Calculations on Ba2Pd6GaAl (R-3m) with r2SCAN yield an interband ε2 (3 eV) of 8.0 and an interband ε2 (5 eV) of 4.3.
With r2SCAN, we obtain for Hf₃Ni₄Si₄ (Immm) a nearest neighbours (Ni–Si) of 2.32 Å and a nearest neighbours (Hf–Si) of 2.69 Å.